crystal, space group, functional, wire-grid extinction ratio at 193 nm [dB], wire-grid transmittance at 193 nm [%]
ScV3O9, #15, "Meep, on r2SCAN+U with the gap of HSE06", 19.5, 29